Calculated properties

calcium selenogallate [Fddd, no. 70], Ca-on-Ga antisite (CaGa), Wyck. 32h, x/a = 0.08, y/b = 0.3, z/c = 0.25 by r2SCAN with HSE06 band edges (remark: further charges may be stable) → PL band width W(300 K) for electron capture by the 0 state 0.41 eV
anatase TiO2 [I41/amd], Br on O's site by DD-RSH-CAM (remark: further charges may be stable) → emission FWHM at 300 K for hole capture in charge state 0 0.72 eV
bismuth scandate [R3c, no. 161], Sn incorporated on the Bi sublattice (SnBi) by r2SCAN with HSE06 band edges → PL band width W(300 K) for electron capture by the 0 state 0.65 eV
Nb2O2(Se2O5)(SeO3)2 [Pc, no. 7], N incorporated on the O sublattice (NO), Wyckoff position 2a (0.18, 0.01, 0.05) by r2SCAN with HSE06 band edges → PL band width W(300 K) for electron capture by the 0 state 0.75 eV
La4SiO8 [Pnma], O vacancy, site 8d at 0.0 0.51 0.26 by r2SCAN with HSE06 band edges → emission FWHM at 300 K for hole capture in charge state +1 0.61 eV
2H-barium nickelate, Cl incorporated on the O sublattice (ClO) by r2SCAN with HSE06 band edges (remark: further charges may be stable) → emission FWHM at 300 K for hole capture in charge state 0 0.48 eV
Mg2VN3 (magnesium vanadium nitride) [Cmc2_1, no. 36], C incorporated on the N sublattice (C_N), Wyckoff position 4a (0, 0.36, 0.13) by r2SCAN with HSE06 band edges → PL band width W(300 K) for electron capture by the 0 state 0.43 eV
Cs2Ac2ZrSe6 (cesium actinium zirconium selenide) [C2/m, no. 12], Ac-on-Cs antisite (AcCs) by r2SCAN+rVV10 with HSE06 band edges (remark: further charges may be stable) → emission FWHM at 300 K for hole capture in charge state +1 0.37 eV